{"formula": "methylated a-SiO2 (SiOCH model) with 2.8 Si-CH3 and 1.4 OH per nm²", "case": "reaction O-H* + Ru(EtCp)2 → O-Ru(EtCp)* + EtCpH (Ru(EtCp)2 = bis(ethylcyclopentadienyl)ruthenium) at a full inhibitor layer of butyl(dimethylamino)dimethylsilane (bound by SiMe2(nBu)(NMe2) + H* → SiC6H15* + C2H7N; 0.7 per nm²), 1.45 nm² cell, gas at 10 Pa", "xc": "transition-state theory on rev-vdW-DF2//r2SCAN+rVV10", "remark": "not checked against measurements; one patch of a glass that a learned potential made; the slab may have a lower form; with estimated vibrations", "log10 of the net rate per site in s⁻¹, ignoring competing reactions (150 °C)": -28.1, "log10 of the net rate per site in s⁻¹, ignoring competing reactions (250 °C)": -22.0, "log10 of the net rate per site in s⁻¹, ignoring competing reactions (350 °C)": -17.9}
{"formula": "a-InGaZnO4 at a low density of 5.24 g/cm³", "case": "O atom (bonded to 2 In and 1 Zn at 1.90 to 2.13 Å), defect-free, quenched sample 5", "xc": "r2SCAN meta-GGA", "remark": "such values missed their lab check; a learned potential made the glass", "quadrupole coupling C_Q of ¹⁷O [MHz]": 5.49, "field-gradient asymmetry η": 0.55}
{"formula": "dissociation step *CH2NH2 → *CH2 + *NH2 on the (0001) facet of Ru", "xc": "r2SCAN+rVV10//rev-vdW-DF2", "remark": "the same calculation in rev-vdW-DF2 missed its lab check", "activation barrier from the adsorbed reactant [eV]": 1.17}
{"formula": "monoclinic HfO2", "sg": "P21/c", "case": "Cr on Hf's site, net spin 2 μB at charge +2 and 1 μB at charge +1", "xc": "HSE06 hybrid DFT", "remark": "the same atoms are lower as another defect; the host also self-traps holes; such energies were too low in their lab check", "vertical photoionization energy (hole release from charge +2) [eV]": 1.50}